{"compound": "TaMn2Si (110)", "space_group": "Fm-3m", "system": "6.2 Å film", "method": "PBEsol", "D(E) averaged from about 0.2 eV below to about 0.2 eV above EF [states/eV per atom]": 0.800, "spin polarization ratio near the Fermi energy [%]": -29.86, "highest spin magnetic moment among all atomic sites [Bohr magnetons]": 1.831}